{"compound": "nickel(II) orthosilicate spinel", "system": "Ti substituting for Si, site fraction 1/4", "method": "r²SCAN+rVV10", "substitution energy [eV]": -0.90}